Computed values

r2SCAN+rVV10 gives Ge3SeS2 (Pnma) (anion: S) a hydrolysis reaction energy ΔE for H$_{2}$S generation of -0.08 eV per H₂O.